{"compound": "fluorinated w-ZnO(10-10) (11.9 F/nm²)", "system": "ligand transfer F* + Sn(CH3)4 → CH3* + SnF(CH3)3, which hands CH3 to a top Zn atom (originally bonded to 4 F and 1 O), 1.34 nm² slab cell", "method": "r2SCAN+rVV10", "remark": "the surface is metastable, as it has a lower form", "equilibrium length of the newly formed C-Zn bond in the optimized product structure [Å]": 1.95}